Computed values

KF in Fm-3m was studied in DD-r²SCANH, where its calculated bandgap equals 12.25 eV. Experiment gives it a band gap of 10.8 eV.
TiAgO₂F in Ima2, No. 46 was studied in HSE, where its calculated bandgap equals 3.08 eV.
RhAlO₃ in C2/m, No. 12 was studied in DD-r²SCANH with spin-orbit coupling, where its calculated bandgap equals 3.89 eV.
Ba2ZnN2 in I4/mmm was studied in DD-r²SCANH with spin-orbit coupling, where its calculated bandgap equals 1.47 eV.